Simulation summary

## Ga2AlN3 (space group Immm)
DFT-r2SCAN results
orientationally averaged effective hole mass (harmonic average): 0.586 m_0

## MgZn2Te3 (space group Imm2)
PBE+D3 results
orientationally averaged effective hole mass (harmonic average): 0.252 m_0

## LaF3 (space group Pnma), uniaxial strain ∥ [100]: +0.5%
DFT-PBEsol results
remark: doubtful: the result may have an error that comes from the set-up or the analysis
orientationally averaged effective hole mass (harmonic average): 7.468 m_0

## Si2N2O (space group Cmc21), +1% uniaxial strain along [100]
DFT (LDA) results
orientationally averaged effective hole mass (harmonic average): 1.997 m_0

## InSbSTe2 (space group Pm), on the lattice of BiSbSTe2
DFT-PBEsol results
remark: doubtful: the gap is so narrow that the bands may be inverted
orientationally averaged effective hole mass (harmonic average): 0.267 m_0

## Sc2CaHfO6 (space group R3)
DFT-PBE results
orientationally averaged effective hole mass (harmonic average): 2.178 m_0

## HfPtS4 (space group P2/m), (100)-plane biaxial strain: -3.6%, cell clamped out of plane
DFT-PBE results
orientationally averaged effective hole mass (harmonic average): 0.541 m_0

## B4N3P (space group R-3m), +4.5% shear deformation between [1-100] and [11-20]
GFN1-xTB (tight binding) results
remark: doubtful
orientationally averaged effective hole mass (harmonic average): 1.590 m_0

## Mg5CdO6 (space group C2/m), biaxial ε∥ = +1.5%, (001) plane
MS2 results
orientationally averaged effective hole mass (harmonic average): 1.302 m_0
ΔE vs. the undeformed cell: 4.577 meV per atom
average in-plane normal stress (+ tensile, − compressive): 5.067 GPa

## HfZrGeO6 (space group P3m1)
DFT-PBEsol results
orientationally averaged effective hole mass (harmonic average): 0.962 m_0

## Ge2HfN4 (space group Pm), biaxial ε∥ = +1.5%, (010) plane
DFT-PBEsol results
remark: doubtful
orientationally averaged effective hole mass (harmonic average): 1.519 m_0
ΔE vs. the undeformed cell: 5.496 meV per atom

## WSTe (space group Cm), uniaxial strain ∥ [100]: -0.8%
PBE+D3(BJ) results
orientationally averaged effective hole mass (harmonic average): 1.038 m_0
ΔE vs. the undeformed cell: 0.195 meV per atom
axial stress under uniaxial loading (tensile positive): -0.370 GPa

## Sn3ZnO4 (space group P-1)
PBE+D3(BJ) results
orientationally averaged effective hole mass (harmonic average): 1.008 m_0
E − E(Pmm2 order, 35% unlike pairs): -10.56 meV per atom

## cubic LaAlO3 (space group Pm-3m)
PBE+D4 results
remark: doubtful
orientationally averaged effective hole mass (harmonic average): 0.905 m_0

## ordered Cd0.75Zn0.25S (space group Pm), biaxial ε∥ = +1%, (001) plane
DFT-PBE results
orientationally averaged effective hole mass (harmonic average): 0.333 m_0

## ScInO3 (space group R3c), biaxial ε∥ = +1.5%, (10-10) plane
DFT-PBE results
orientationally averaged effective hole mass (harmonic average): 1.685 m_0